According to vdW-DF2, a neutral Pt vacancy (next to 4 Fe, 6 Ni and 2 Pt) in Fe2Pt3Ni3 (space group F222) (32-atom cell) has an average DOS within approximately ±0.4 eV of the Fermi level of 1.021 states/eV per atom, a DOS spin polarization near EF of -51.59 %, a total spin moment per cell of 35.41 μB and a highest spin moment of any atom of 2.971 μB.
At the mTASK level, the point defect In(Zn) in Mg₂ZnO₃ (space group P4₂/mmc, No. 131) (substituted fraction x = 1/4) (remark: doubtful) shows a total spin moment per cell of 1 μB.
At the DFT-PBEsol level, a neutral P vacancy in B4N3P (space group Amm2) (64-atom cell) shows a total spin moment per cell of 1 μB and a highest spin moment of any atom of 0.105 μB.
At the optB88-vdW level, the point defect Sb(Se) in Cu₃AsSe₄ (space group I-42m, No. 121) (substituted fraction x = 1/16) shows an average DOS within approximately ±0.4 eV of the Fermi level of 0.403 states/eV per atom.